{"compound": "amorphous In-Ga-Zn oxide (In:Ga:Zn = 2:2:1)", "system": "Zn atom (bonded to 5 O at 1.94 to 2.18 Å), defect-free, quenched sample 2", "method": "HSE06 on r²SCAN geometries", "remark": "such values missed their lab check; a learned potential made the glass", "QCC C_Q for Zn-67 [MHz]": 13.1}
{"compound": "amorphous GaZnO_x (Ga/Zn = 1/5)", "system": "Zn atom (with a share of the trapped electrons; neighbours O at 1.92 and 2.00 Å; nearest metal Ga at 2.34 Å; 4.21 Å from the defect) at an O vacancy holding one H (charge -1; as H on metal; the missing O was bonded to 2 Ga and 1 Zn; nearest metals Ga at 1.7 Å, Zn at 1.8 Å, Ga at 2.5 Å, Zn at 3.1 Å and Zn at 3.3 Å)", "method": "r2SCAN meta-GGA", "remark": "such values missed their lab check; a learned potential made the glass; metals trap two of the electrons, and in HSE06 such forms are almost never as stable as charge +1", "QCC C_Q for Zn-67 [MHz]": 46.7, "electric field gradient asymmetry parameter": 0.32}
{"compound": "a-InGaZnO4 (cooling rate 3 K/ps)", "system": "Zn atom (bonded to 3 O and 1 H; to 4 O without the defect; 1.72 Å from the defect) at an O vacancy holding one H (charge +1; as H on metal; the missing O was bonded to 2 Ga and 1 Zn; nearest metals Ga at 1.7 Å, Zn at 1.8 Å, Ga at 2.1 Å, Zn at 3.6 Å and In at 3.6 Å)", "method": "HSE06 on r²SCAN geometries", "remark": "such values missed their lab check; a learned potential made the glass; includes a lasting rearrangement of the glass", "QCC C_Q for Zn-67 [MHz]": 24.3}
{"compound": "a-InGaZnO (In:Ga:Zn = 1:3:2)", "system": "Zn atom (bonded to 4 O; 3.61 Å from the defect) at an O vacancy holding one H (charge -1; as H on metal; the missing O was bonded to 1 In, 1 Ga and 2 Zn; nearest metals Ga at 1.5 Å, Zn at 1.9 Å, Zn at 2.6 Å, In at 2.7 Å and Ga at 3.6 Å)", "method": "LAK on r²SCAN geometries", "remark": "such values missed their lab check; a learned potential made the glass; it may ionize in a larger cell; metals trap two of the electrons, and in HSE06 such forms are almost never as stable as charge +1", "QCC C_Q for Zn-67 [MHz]": -23.0}
{"compound": "amorphous In-Ga-Zn oxide (In:Ga:Zn = 1:3:6)", "system": "Zn atom (neighbours O at 1.94, 2.00 and 2.03 Å; H at 1.67 Å; nearest metal Zn at 2.75 Å; 1.67 Å from the defect) at an O vacancy holding one H (charge +1; as H on metal; the missing O was bonded to 1 Ga and 3 Zn; nearest metals Zn at 1.8 Å, Zn at 1.9 Å, Zn at 2.3 Å, Ga at 2.8 Å and Zn at 3.3 Å)", "method": "LAK on r²SCAN geometries", "remark": "such values missed their lab check; a learned potential made the glass", "QCC C_Q for Zn-67 [MHz]": 18.6, "electric field gradient asymmetry parameter": 0.62}
{"compound": "a-InGaZnO (In:Ga:Zn = 3:1:2)", "system": "Zn atom (bonded to 5 O; 2.65 Å from the defect) at an O vacancy holding two H (charge +2; as one H on metal and a hydroxyl; the missing O was bonded to 2 In and 1 Ga; nearest metals In at 2.1 Å, In at 2.4 Å, Ga at 2.4 Å, Ga at 3.2 Å and Zn at 3.5 Å)", "method": "LAK on r²SCAN geometries", "remark": "such values missed their lab check; a learned potential made the glass", "QCC C_Q for Zn-67 [MHz]": 25.5}
{"compound": "amorphous In-Ga-Zn oxide (In:Ga:Zn = 3:1:1)", "system": "Zn atom (bonded to 5 O at 1.90 to 2.40 Å), defect-free, quenched sample 4", "method": "HSE06 on r²SCAN geometries", "remark": "such values missed their lab check; a learned potential made the glass", "QCC C_Q for Zn-67 [MHz]": 19.8}
{"compound": "amorphous InZnO_x (In/Zn = 1/3)", "system": "Zn atom (bonded to 5 O at 1.98 to 2.47 Å), defect-free, melt-quenched sample 3", "method": "HSE06 on r²SCAN geometries", "remark": "such values missed their lab check; a learned potential made the glass", "QCC C_Q for Zn-67 [MHz]": 18.0}
{"compound": "amorphous In-Ga-Zn oxide (In:Ga:Zn = 5:1:6)", "system": "Zn atom (bonded to 4 O; 2.78 Å from the defect) at an O vacancy holding one H (charge -1; as H on metal; the missing O was bonded to 2 In and 2 Zn; nearest metals In at 1.6 Å, In at 1.9 Å, In at 2.5 Å, Zn at 2.5 Å and Zn at 2.8 Å)", "method": "HSE06 on r²SCAN geometries", "remark": "such values missed their lab check; a learned potential made the glass; it may ionize in a larger cell; metals trap two of the electrons, and in HSE06 such forms are almost never as stable as charge +1; includes a lasting rearrangement of the glass", "QCC C_Q for Zn-67 [MHz]": 29.3}
{"compound": "a-InGaZnO (In:Ga:Zn = 5:1:3)", "system": "Zn atom (bonded to 4 O at 1.94 to 2.04 Å), defect-free, melt-quenched sample 2", "method": "HSE06 on r²SCAN geometries", "remark": "such values missed their lab check; a learned potential made the glass", "QCC C_Q for Zn-67 [MHz]": 18.3}
{"compound": "a-InGaZnO (In:Ga:Zn = 2:1:1)", "system": "Zn atom (bonded to 5 O; 2.62 Å from the defect) at an O vacancy holding one H (charge +1; as H on metal; the missing O was bonded to 2 In and 1 Ga; nearest metals In at 2.1 Å, In at 2.4 Å, Zn at 2.6 Å, Ga at 2.7 Å and Zn at 3.1 Å)", "method": "r2SCAN meta-GGA", "remark": "such values missed their lab check; a learned potential made the glass", "QCC C_Q for Zn-67 [MHz]": 2.1, "electric field gradient asymmetry parameter": 0.84}
{"compound": "amorphous In-Ga-Zn oxide (In:Ga:Zn = 1:2:1)", "system": "Zn atom (bonded to 4 O; 2.92 Å from the defect) at an O vacancy (charge +2; the missing O was bonded to 1 Ga and 3 Zn; nearest metals Zn at 2.2 Å, Zn at 2.4 Å, Ga at 2.7 Å, Zn at 2.9 Å and In at 3.5 Å)", "method": "r2SCAN meta-GGA", "remark": "such values missed their lab check; a learned potential made the glass; the sign means little, as η is near 1", "QCC C_Q for Zn-67 [MHz]": 32.4, "electric field gradient asymmetry parameter": 0.92}
{"compound": "amorphous InZnO_x (In/Zn = 1/1)", "system": "Zn atom (bonded to 4 O; 3.79 Å from the defect) at an O vacancy (charge 0; the missing O was bonded to 2 In and 1 Zn; nearest metals In at 1.7 Å, Zn at 2.0 Å, In at 2.2 Å, In at 3.1 Å and Zn at 3.8 Å)", "method": "r2SCAN meta-GGA", "remark": "such values missed their lab check; a learned potential made the glass", "QCC C_Q for Zn-67 [MHz]": 19.8, "electric field gradient asymmetry parameter": 0.40}
{"compound": "amorphous In-Zn oxide (In:Zn = 1:5)", "system": "Zn atom (neighbours O at 1.96, 2.02 and 2.03 Å; H at 1.66 Å; nearest metal Zn at 2.83 Å; 1.66 Å from the defect) at an O vacancy holding one H (charge +1; as H on metal; the missing O was bonded to 4 Zn; nearest metals Zn at 2.0 Å, Zn at 2.1 Å, Zn at 2.2 Å, Zn at 2.6 Å and Zn at 3.6 Å)", "method": "HSE06 on r²SCAN geometries", "remark": "such values missed their lab check; a learned potential made the glass; includes a lasting rearrangement of the glass", "QCC C_Q for Zn-67 [MHz]": -19.7, "electric field gradient asymmetry parameter": 0.84}
{"compound": "a-InGaZnO (In:Ga:Zn = 4:1:1)", "system": "Zn atom (bonded to 5 O at 1.92 to 2.16 Å), defect-free, melt-quenched sample 2", "method": "r²SCAN with semicore states", "remark": "such values missed their lab check; a learned potential made the glass", "QCC C_Q for Zn-67 [MHz]": -19.2}
{"compound": "amorphous InZnO_x (In/Zn = 1/2)", "system": "Zn atom (bonded to 4 O; 2.86 Å from the defect) at interstitial H (charge -1; as a hydroxyl; nearest metals In at 2.6 Å, Zn at 2.7 Å, In at 2.8 Å, Zn at 2.8 Å and Zn at 2.9 Å)", "method": "HSE06 on r²SCAN geometries", "remark": "such values missed their lab check; a learned potential made the glass; metals trap two of the electrons, and in HSE06 such forms are almost never as stable as charge +1; includes a lasting rearrangement of the glass; the sign means little, as η is near 1", "QCC C_Q for Zn-67 [MHz]": -22.6}
{"compound": "a-InGaZnO (In:Ga:Zn = 1:1:4)", "system": "Zn atom (bonded to 4 O; 3.75 Å from the defect) at an O vacancy (charge +2; the missing O was bonded to 1 In and 3 Zn; nearest metals In at 1.6 Å, Zn at 2.5 Å, Zn at 2.5 Å, Zn at 2.7 Å and Ga at 3.0 Å)", "method": "LAK on r²SCAN geometries", "remark": "such values missed their lab check; a learned potential made the glass", "QCC C_Q for Zn-67 [MHz]": 15.0}
{"compound": "a-InGaZnO (In:Ga:Zn = 2:1:3)", "system": "Zn atom (bonded to 4 O at 1.97 to 2.02 Å), defect-free, melt-quenched sample 1", "method": "LAK on r²SCAN geometries", "remark": "such values missed their lab check; a learned potential made the glass", "QCC C_Q for Zn-67 [MHz]": 21.6}
{"compound": "a-InGaZnO (In:Ga:Zn = 1:1:2)", "system": "Zn atom (bonded to 4 O; 3.69 Å from the defect) at interstitial H (charge -1; as a hydroxyl; nearest metals Zn at 2.3 Å, Zn at 2.4 Å, In at 2.5 Å, Zn at 2.8 Å and Zn at 3.1 Å)", "method": "HSE06 on r²SCAN geometries", "remark": "such values missed their lab check; a learned potential made the glass; metals trap two of the electrons, and in HSE06 such forms are almost never as stable as charge +1", "QCC C_Q for Zn-67 [MHz]": 13.9}
{"compound": "a-InGaZnO (In:Ga:Zn = 2:1:2)", "system": "Zn atom (neighbours O at 1.92, 1.92, 2.02 and 2.09 Å; nearest metal Zn at 2.98 Å; 2.65 Å from the defect) at interstitial H (charge +1; as a hydroxyl; nearest metals In at 2.6 Å, Zn at 2.7 Å, In at 2.7 Å, In at 2.7 Å and In at 2.8 Å)", "method": "LAK on r²SCAN geometries", "remark": "such values missed their lab check; a learned potential made the glass", "QCC C_Q for Zn-67 [MHz]": -26.9, "electric field gradient asymmetry parameter": 0.82}
{"compound": "amorphous GaZnO_x (Ga/Zn = 5/1)", "system": "Zn atom (bonded to 4 O; to 5 O without the defect; 2.53 Å from the defect) at an O vacancy (charge 0; the missing O was bonded to 2 Ga and 2 Zn; nearest metals Ga at 1.5 Å, Ga at 1.7 Å, Zn at 2.5 Å, Zn at 2.6 Å and Ga at 3.3 Å)", "method": "LAK on r²SCAN geometries", "remark": "such values missed their lab check; a learned potential made the glass", "QCC C_Q for Zn-67 [MHz]": 36.0}
{"compound": "a-InGaZnO (In:Ga:Zn = 3:2:1)", "system": "Zn atom (bonded to 4 O; 3.76 Å from the defect) at an O vacancy (charge 0; the missing O was bonded to 2 In and 1 Ga; nearest metals In at 1.7 Å, In at 1.8 Å, Ga at 2.4 Å, In at 3.0 Å and Ga at 3.4 Å)", "method": "HSE06 on r²SCAN geometries", "remark": "such values missed their lab check; a learned potential made the glass", "QCC C_Q for Zn-67 [MHz]": 21.1}